Computed values

crystal  symmetry  case  method  remark  electron affinity χ [eV]
CdZn2Se3 (cadmium zinc selenide)  Cc, #9  (010) facet, 18.4 Å thick layer  r²SCAN+D4  -  4.07
Sr3In2As4 (strontium indium arsenide)  C2/m, #12  (110) facet, 12.1 Å thick layer  HSE  -  2.51
AcLaS4 (actinium lanthanum sulfide)  -  thin film exposing the (010) face, roughly 8 angstroms thick, using the ordered phase's crystallographic axes, outermost actinium atoms replaced by scandium  HISS  -  3.14
Sn4GeTe5  I4, #79  (110) facet, 13.9 Å thick layer  HSEsol  doubtful: the k-mesh, or the interpolation on it, may be too coarse  3.52
PbSnO3 (lead tin oxide)  C2/m, #12  (110) facet, 12.7 Å thick layer  vdW-DF2  -  3.91
In4AlPSb4  Imm2, #44  (100) facet, 6.7 Å thick layer  HSE  -  4.32
orthorhombic BiVO4  -  (010) facet, 5.9 Å thick layer  r²SCAN  -  4.62
NaGeP  P6_3mc, #186  (10-10) facet, 12.5 Å thick layer  HISS  -  3.51